Computed values

Calculations on Nb4BTe5 (C2/m) with r²SCAN yield a resistivity times mean free path along worst axis of 167 ×10⁻¹⁶ Ω m².